Computed values

gaseous cyclo[CH(SiCl3)CHCHCHCH]; PBE0-D3(BJ); longest C-C bond length: 1.49 angstrom